trigonal InScN$_2$ (space group P$\bar{3}$m1, trigonal), P$\bar{3}$m1 ordering, 25% unlike pairs by r2SCAN+rVV10 → energy per atom referenced to the P$\bar{3}$m1-ordered phase with 50% unlike pairs -8.010 meV atom⁻¹